Calculated properties

Within rMGGAC, Se substituting for Te in a sheet of WTe2 (12.5% Se) (remark: doubtful) is found to have an ionization energy of 5.0 eV.

Within DFT-r2SCAN, a (110)-oriented surface of NaCaP in F-43m (9.5 Å film) is found to have an ionization energy of 3.9 eV.